DFT results

Crystal & Symmetry & Method & Result \\
\hline
Zn$_3$SeTe$_2$ & C222, orthorhombic & LC-ωPBE & average volume per atom 23.0 Å3/atom \\
LaCoAl4 & Cmcm & SevenNet-l3i5 (machine-learned potential) & bulk modulus 88 GPa \\